Task: estimate the r2SCAN meta-GGA result for a (112)-oriented Nd₅Pd₂Bi surface (space group I4/mcm, #140).
Answer: surface energy γ 0.92 J/m2

Task: estimate the the study of a defect (r2SCAN, against HSE06's band edges, with one trapped carrier's self-interaction removed) result for the point defect Bi_Ge in Sn₃GeO₅ (space group P2₁, #4).
Answer: defect formation energy for a midgap Fermi level, minimized over the allowed atomic chemical potentials 1.34 eV

Q: What does r2SCAN+rVV10 give for a (101̄4)-oriented MgFe(CO₃)₂ surface (space group R3̄, #148)?
A: The CBM depth below vacuum (semi-local functional) is 3.26 eV and the E_vac − E_VBM (semilocal DFT) is 4.45 eV.

Task: estimate the r2SCAN meta-GGA result for the neutral point defect V_O in YCu₃Ni₄O₁₂ (space group Im3̄, #204).
Answer: M_tot(with vacancy) − M_tot(pristine) 0.00 μ_B

Q: What does an optimally tuned hybrid (PBE-based) give for Cu₂MgSiSe₄ (space group Pmn2₁, #31)?
A: The tuned short-range Hartree–Fock exchange fraction is 26.8 % and the quadratic spread of the Wannier function used to tune the functional is 3.78 Å².

Task: estimate the r2SCAN meta-GGA result for Y₂ReC₂ (space group Pnma, #62).
Answer: surface energy of the most stable facet and termination 1.48 J/m2

Task: estimate the r2SCAN+rVV10 result for ordered CdSe₀.₈S₀.₂ (space group Imm2, #44).
Answer: modulus of elasticity in shear 15 GPa and Young modulus 41 GPa

Q: What does r2SCAN meta-GGA give for UCoGa₅ (space group P4/mmm, #123)?
A: The density is 8.33 g/cm³, the cohesive energy is 3.53 eV per atom and the density of states at the Fermi level is 0.478 per eV per atom.
When UCoGa5 (P4/mmm) is measured, the density is 8.88 g/cm³ (HoGa5Co type, single crystal, X-ray density, X-ray diffraction).

Q: What does r2SCAN meta-GGA give for CrFe₄ (space group Fmmm, #69)?
A: The magnetic moment is 1.88 Bohr magnetons per atom.

Task: estimate the r2SCAN+U result for ZnMnGe₂O₆ (space group C2/c, #15).
Answer: atomic volume 12.3 Å³ per atom

Q: What does r2SCAN+U give for Ho₈Cr₇O₂₈(PO₄) (space group I222, #23)?
A: The formation enthalpy is -2.90 eV per atom.

Q: What does r2SCAN meta-GGA give for a (001)-oriented Cu₂CdSnTe₄ surface (space group I4̄2m, #121)?
A: The r2SCAN molecular adsorption energy of H₂O is -0.36 eV.

Q: What does r2SCAN+rVV10 give for a (213̄0)-oriented Y₄AlN₃ surface (space group P6₃/mmc, #194)?
A: The workfunction is 2.58 eV.

Q: What does r2SCAN meta-GGA give for a (101)-oriented VCrC surface (space group P2₁2₁2, #18)?
A: The workfunction is 3.54 eV.

Q: What does r2SCAN meta-GGA give for Ra₃SiO₅ (space group I4/mcm, #140)?
A: The density is 8.01 g/cm³, the E_compound − E_competing phases is -3 meV per atom and the cohesive energy is 5.61 eV per atom.

Task: estimate the r2SCAN+rVV10 result for a (301)-oriented TmNb₂Al₄ surface (space group I4/mmm, #139).
Answer: surface energy γ 2.09 J/m2